Simulation summary

Ac4Co3FeO12 [P-1]
functional: r2SCAN+U
density of states effective mass for electrons: 0.79 mₑ
effective conduction band density of states (300 K): 1.8e+19 per cm³
spacing of the two lowest conduction bands in the spin channel of the CBM: 0.59 eV
opposite-spin CB edge relative to the overall CB minimum: 0.99 eV
effective hole mass: 0.51 mₑ
valence band DOS mass: 0.94 mₑ

InCrSe3 [Pnma]
functional: r2SCAN+rVV10
density of states effective mass for electrons: 5.3 mₑ
effective conduction band density of states (300 K): 3.1e+20 per cm³
spacing of the two lowest conduction bands in the spin channel of the CBM: 0.00 eV
effective hole mass: 1.6 mₑ
valence band DOS mass: 3.3 mₑ
Nv at 300 K: 1.5e+20 per cm³

CaLaMgNbO6 [Cm]
functional: r²SCAN
density of states effective mass for electrons: 5.3 mₑ
effective conduction band density of states (300 K): 3.1e+20 per cm³
energy of the next conduction band above the lowest one: 0.13 eV
effective hole mass: 3.3 mₑ
valence band DOS mass: 9.5 mₑ
Nv at 300 K: 7.3e+20 per cm³

Li3Ca2TaS6 [C2/m]
functional: r²SCAN
density of states effective mass for electrons: 1.6 mₑ
effective conduction band density of states (300 K): 5.2e+19 per cm³
energy of the next conduction band above the lowest one: 0.19 eV
effective hole mass: 0.91 mₑ
valence band DOS mass: 2.4 mₑ
Nv at 300 K: 9.4e+19 per cm³

NaBaTiNbO6 [F-43m]
functional: r²SCAN
density of states effective mass for electrons: 2.3 mₑ
effective conduction band density of states (300 K): 8.9e+19 per cm³
energy of the next conduction band above the lowest one: 0.00 eV
effective hole mass: 2.0 mₑ
valence band DOS mass: 8.4 mₑ
Nv at 300 K: 6.1e+20 per cm³

CaWF5 [P21/c]
functional: r2SCAN+U
density of states effective mass for electrons: 0.41 mₑ
effective conduction band density of states (300 K): 6.6e+18 per cm³
spacing of the two lowest conduction bands in the spin channel of the CBM: 0.50 eV
opposite-spin CB edge relative to the overall CB minimum: 0.29 eV
valence band DOS mass: 18 mₑ
Nv at 300 K: 2e+21 per cm³

spinel Cu2GeO4
functional: r²SCAN
density of states effective mass for electrons: 21 mₑ
effective conduction band density of states (300 K): 2.4e+21 per cm³
spacing of the two lowest conduction bands in the spin channel of the CBM: 0.00 eV
effective hole mass: 6.1 mₑ
valence band DOS mass: 16 mₑ
Nv at 300 K: 1.6e+21 per cm³

C26H28N6O4S2 [P-1]
functional: r2SCAN+rVV10
density of states effective mass for electrons: 9.1 mₑ
effective conduction band density of states (300 K): 6.9e+20 per cm³
energy of the next conduction band above the lowest one: 0.02 eV
effective hole mass: 12 mₑ
valence band DOS mass: 7.5 mₑ
Nv at 300 K: 5.1e+20 per cm³

LiBaAuS2 [P2/c]
functional: r2SCAN+rVV10
density of states effective mass for electrons: 0.55 mₑ
effective conduction band density of states (300 K): 1e+19 per cm³
energy of the next conduction band above the lowest one: 0.96 eV
effective hole mass: 0.86 mₑ
valence band DOS mass: 0.91 mₑ
Nv at 300 K: 2.2e+19 per cm³

Na2MnSe2 [Ibam]
functional: r2SCAN+rVV10
density of states effective mass for electrons: 0.50 mₑ
effective conduction band density of states (300 K): 8.8e+18 per cm³
spacing of the two lowest conduction bands in the spin channel of the CBM: 0.34 eV
effective hole mass: 3.6 mₑ
valence band DOS mass: 6.5 mₑ
Nv at 300 K: 4.1e+20 per cm³

CaSnO3 [C2/c]
functional: r²SCAN
density of states effective mass for electrons: 0.39 mₑ
effective conduction band density of states (300 K): 6e+18 per cm³
energy of the next conduction band above the lowest one: 2.09 eV
effective hole mass: 2.3 mₑ
valence band DOS mass: 3.2 mₑ
Nv at 300 K: 1.4e+20 per cm³

Tl2MnUCl8 [P2/m]
functional: r2SCAN+U+rVV10
density of states effective mass for electrons: 9.2 mₑ
effective conduction band density of states (300 K): 7e+20 per cm³
spacing of the two lowest conduction bands in the spin channel of the CBM: 0.00 eV
opposite-spin CB edge relative to the overall CB minimum: 0.82 eV
effective hole mass: 12 mₑ
valence band DOS mass: 6.8 mₑ

K4Ac3PuS8 [R-3m]
functional: r2SCAN+rVV10
density of states effective mass for electrons: 8.8 mₑ
effective conduction band density of states (300 K): 6.6e+20 per cm³
spacing of the two lowest conduction bands in the spin channel of the CBM: 0.00 eV
opposite-spin CB edge relative to the overall CB minimum: 0.71 eV
valence band DOS mass: 13 mₑ
Nv at 300 K: 1.1e+21 per cm³

Fr2(NH3)H2 [Cm]
functional: r²SCAN
density of states effective mass for electrons: 2.3 mₑ
effective conduction band density of states (300 K): 8.6e+19 per cm³
energy of the next conduction band above the lowest one: 0.37 eV
effective hole mass: 1.2 mₑ
valence band DOS mass: 1.4 mₑ
Nv at 300 K: 4e+19 per cm³

C12H22N2O3S [Pc]
functional: r2SCAN+rVV10
density of states effective mass for electrons: 26 mₑ
effective conduction band density of states (300 K): 3.4e+21 per cm³
energy of the next conduction band above the lowest one: 0.00 eV
effective hole mass: 22 mₑ
valence band DOS mass: 12 mₑ
Nv at 300 K: 1e+21 per cm³

TlUH2Cl8 [P-1]
functional: r2SCAN+rVV10
density of states effective mass for electrons: 9.6 mₑ
effective conduction band density of states (300 K): 7.4e+20 per cm³
spacing of the two lowest conduction bands in the spin channel of the CBM: 0.00 eV
opposite-spin CB edge relative to the overall CB minimum: 0.25 eV
valence band DOS mass: 23 mₑ
Nv at 300 K: 2.7e+21 per cm³

TlMnVS3 [Cmcm]
functional: r²SCAN
density of states effective mass for electrons: 3.4 mₑ
effective conduction band density of states (300 K): 1.6e+20 per cm³
spacing of the two lowest conduction bands in the spin channel of the CBM: 0.20 eV
effective hole mass: 1.9 mₑ
valence band DOS mass: 3.5 mₑ
Nv at 300 K: 1.6e+20 per cm³

C6H18Cl2N2O4 [P1]
functional: r2SCAN+rVV10
density of states effective mass for electrons: 10 mₑ
effective conduction band density of states (300 K): 7.9e+20 per cm³
energy of the next conduction band above the lowest one: 1.01 eV
effective hole mass: 4.4 mₑ
valence band DOS mass: 8.1 mₑ
Nv at 300 K: 5.8e+20 per cm³

LiSnF3 [R3m]
functional: r²SCAN
density of states effective mass for electrons: 1.3 mₑ
effective conduction band density of states (300 K): 3.6e+19 per cm³
energy of the next conduction band above the lowest one: 2.69 eV
effective hole mass: 2.3 mₑ
valence band DOS mass: 5.3 mₑ
Nv at 300 K: 3.1e+20 per cm³

MnPdPtO6 [P-31c]
functional: r²SCAN
density of states effective mass for electrons: 1.1 mₑ
effective conduction band density of states (300 K): 3e+19 per cm³
spacing of the two lowest conduction bands in the spin channel of the CBM: 0.23 eV
effective hole mass: 3.8 mₑ
valence band DOS mass: 4.2 mₑ
Nv at 300 K: 2.2e+20 per cm³

CaCd5O6 [C2/m]
functional: r²SCAN
density of states effective mass for electrons: 0.21 mₑ
effective conduction band density of states (300 K): 2.4e+18 per cm³
energy of the next conduction band above the lowest one: 4.64 eV
effective hole mass: 1.4 mₑ
valence band DOS mass: 3.5 mₑ
Nv at 300 K: 1.6e+20 per cm³

Fr2K5O2Br3 [I4/mmm]
functional: r2SCAN+rVV10
density of states effective mass for electrons: 0.36 mₑ
effective conduction band density of states (300 K): 5.5e+18 per cm³
energy of the next conduction band above the lowest one: 0.70 eV
effective hole mass: 2.4 mₑ
valence band DOS mass: 6.0 mₑ
Nv at 300 K: 3.7e+20 per cm³

Cs3Sr2PuO6 [C2/m]
functional: r²SCAN
density of states effective mass for electrons: 24 mₑ
effective conduction band density of states (300 K): 2.9e+21 per cm³
spacing of the two lowest conduction bands in the spin channel of the CBM: 0.37 eV
effective hole mass: 15 mₑ
valence band DOS mass: 14 mₑ
Nv at 300 K: 1.3e+21 per cm³

Rb3VF6 [C2/m]
functional: r2SCAN+U
density of states effective mass for electrons: 22 mₑ
effective conduction band density of states (300 K): 2.5e+21 per cm³
spacing of the two lowest conduction bands in the spin channel of the CBM: 1.86 eV
opposite-spin CB edge relative to the overall CB minimum: 1.25 eV
valence band DOS mass: 21 mₑ
Nv at 300 K: 2.5e+21 per cm³

SnP2O7 [P21/c]
functional: r²SCAN
density of states effective mass for electrons: 0.68 mₑ
effective conduction band density of states (300 K): 1.4e+19 per cm³
energy of the next conduction band above the lowest one: 0.54 eV
effective hole mass: 7.2 mₑ
valence band DOS mass: 8.4 mₑ
Nv at 300 K: 6.1e+20 per cm³

CuMgAs2O7 [P21/c]
functional: r²SCAN
density of states effective mass for electrons: 18 mₑ
effective conduction band density of states (300 K): 1.9e+21 per cm³
spacing of the two lowest conduction bands in the spin channel of the CBM: 0.00 eV
valence band DOS mass: 19 mₑ
Nv at 300 K: 2.1e+21 per cm³
VB1–VB2 splitting in the spin channel of the VBM: 0.00 eV

HgInSeCl [P3m1]
functional: r2SCAN+rVV10
density of states effective mass for electrons: 0.24 mₑ
effective conduction band density of states (300 K): 2.9e+18 per cm³
energy of the next conduction band above the lowest one: 3.03 eV
effective hole mass: 0.94 mₑ
valence band DOS mass: 1.4 mₑ
Nv at 300 K: 4e+19 per cm³

Cs2Cu2NiF6 [C2/m]
functional: r2SCAN+U
density of states effective mass for electrons: 0.68 mₑ
effective conduction band density of states (300 K): 1.4e+19 per cm³
spacing of the two lowest conduction bands in the spin channel of the CBM: 0.73 eV
effective hole mass: 34 mₑ
valence band DOS mass: 22 mₑ
Nv at 300 K: 2.5e+21 per cm³

EuTiSbO6 [P312]
functional: r²SCAN
density of states effective mass for electrons: 7.2 mₑ
effective conduction band density of states (300 K): 4.9e+20 per cm³
spacing of the two lowest conduction bands in the spin channel of the CBM: 2.61 eV
opposite-spin CB edge relative to the overall CB minimum: 2.62 eV
effective hole mass: 5.0 mₑ
valence band DOS mass: 4.6 mₑ

LaZnFe2O6 [Pm]
functional: r2SCAN+U
density of states effective mass for electrons: 1.0 mₑ
effective conduction band density of states (300 K): 2.7e+19 per cm³
spacing of the two lowest conduction bands in the spin channel of the CBM: 0.00 eV
effective hole mass: 0.64 mₑ
valence band DOS mass: 1.2 mₑ
Nv at 300 K: 3.2e+19 per cm³

C6H12Br2N4NiO2 [P21/c]
functional: r2SCAN+rVV10
density of states effective mass for electrons: 12 mₑ
effective conduction band density of states (300 K): 1.1e+21 per cm³
spacing of the two lowest conduction bands in the spin channel of the CBM: 0.83 eV
effective hole mass: 30 mₑ
valence band DOS mass: 15 mₑ
Nv at 300 K: 1.4e+21 per cm³

CsCoInF6 [Imma]
functional: r2SCAN+U
density of states effective mass for electrons: 0.60 mₑ
effective conduction band density of states (300 K): 1.2e+19 per cm³
spacing of the two lowest conduction bands in the spin channel of the CBM: 0.88 eV
effective hole mass: 8.5 mₑ
valence band DOS mass: 9.7 mₑ
Nv at 300 K: 7.6e+20 per cm³